DFT results

formula, case, functional, remark, result
(110)-oriented W with a (2×1) superstructure of O in threefold hollows (one O per two surface W atoms), "tetrakis(dimethylamido)hafnium adsorbed on a full inhibitor layer of butanethiol (bound by BuSH → C4H9S* + ½ H2; 5.3 per nm²), cell footprint 1.70 nm²", transition-state theory on optB88-vdW//r²SCAN+rVV10, not checked against measurements; with estimated vibrations, log10 of the rate constant of molecular desorption in s⁻¹ (150 °C) 10.5; log10 of the rate constant of molecular desorption in s⁻¹ (250 °C) 12.2
amorphous HfO2 with 6.7 OH per nm², "tetrakis(dimethylamido)hafnium adsorbed on a full inhibitor layer of 1-octanethiol (bound by OctSH + OH* → C8H17S* + H2O; 4.2 per nm²), 1.19 nm² cell", transition-state theory on optB88-vdW//r²SCAN+rVV10, not checked against measurements; one patch of a glass that a learned potential made; with estimated vibrations, log10 of the rate constant of molecular desorption in s⁻¹ (150 °C) 9.7; log10 of the rate constant of molecular desorption in s⁻¹ (250 °C) 11.5; log10 of the rate constant of molecular desorption in s⁻¹ (350 °C) 12.7
a-SiO2 with a surface OH coverage of 4.1 per nm², "TiBr4 adsorbed on a full inhibitor layer of (dimethylamino)trimethylsilane (bound by SiMe3(NMe2) + H* → SiC3H9* + C2H7N; 2.8 per nm²), less one molecule per cell,, cell footprint 1.45 nm²", transition-state theory on HSE06-D3(BJ)//r²SCAN+rVV10, not checked against measurements; one patch of a glass that a learned potential made; the slab has a lower form; with estimated vibrations, log10 of the rate constant of molecular desorption in s⁻¹ (250 °C) 11.1; log10 of the rate constant of molecular desorption in s⁻¹ (400 °C) 12.4; log10 of the rate constant of molecular desorption in s⁻¹ (550 °C) 13.2
amorphous TiO2 with 4.1 OH per nm² plus the O-MoOCl3* groups left by O-H* + MoOCl4 → O-MoOCl3* + HCl, "H2 adsorbed, cell footprint 1.46 nm²", transition-state theory on rev-vdW-DF2//r²SCAN+rVV10, not checked against measurements; one patch of a glass that a learned potential made, log10 of the rate constant of molecular desorption in s⁻¹ (150 °C) 12.8; log10 of the rate constant of molecular desorption in s⁻¹ (250 °C) 12.8; log10 of the rate constant of molecular desorption in s⁻¹ (350 °C) 12.7; log10 of the rate constant of molecular desorption in s⁻¹ (450 °C) 12.6
"wz-CoO(0001) with 5.7 bridging OH nm⁻², as a model of the native oxide on cobalt", "tetrakis(dimethylamido)hafnium adsorbed on a full inhibitor layer of 3-hexyne (bound by hexyne + H* → C6H11*; 2.8 per nm²), cell footprint 1.40 nm²", transition-state theory on optB88-vdW//r²SCAN+rVV10, not checked against measurements; this method nearly closes the oxide's gap; with estimated vibrations, log10 of the rate constant of molecular desorption in s⁻¹ (150 °C) 10.8; log10 of the rate constant of molecular desorption in s⁻¹ (250 °C) 12.4
bare (111) face of copper, "tetrakis(dimethylamido)hafnium adsorbed on a full inhibitor layer of butanoic acid (bound by nPrCOOH → C4H7O2* + ½ H2; 6.1 per nm²), less one molecule per cell,, cell footprint 1.48 nm²", transition-state theory on optB88-vdW//r²SCAN+rVV10, not checked against measurements; with estimated vibrations, log10 of the rate constant of molecular desorption in s⁻¹ (150 °C) 10.8; log10 of the rate constant of molecular desorption in s⁻¹ (250 °C) 12.4
clean TiN(100) surface, "bis(ethylcyclopentadienyl)ruthenium adsorbed on a full inhibitor layer of CF3C2H4SH (bound by CF3C2H4SH → C3H4SF3* + ½ H2; 5.6 per nm²), less one molecule per cell,, cell footprint 1.78 nm²", transition-state theory on rev-vdW-DF2//r²SCAN+rVV10, not checked against measurements; with estimated vibrations, log10 of the rate constant of molecular desorption in s⁻¹ (150 °C) 12.3
bare (0001) face of ruthenium, "(cyclopentadienyl)tris(dimethylamido)hafnium adsorbed on a full inhibitor layer of butyltrihydroxysilane (bound by Si(nBu)(OH)3 → SiC4H11O3* + ½ H2; 5.1 per nm²), cell footprint 1.57 nm²", transition-state theory on optB88-vdW//r²SCAN+rVV10, not checked against measurements; with estimated vibrations, log10 of the rate constant of molecular desorption in s⁻¹ (150 °C) 9.2; log10 of the rate constant of molecular desorption in s⁻¹ (250 °C) 11.1; log10 of the rate constant of molecular desorption in s⁻¹ (350 °C) 12.4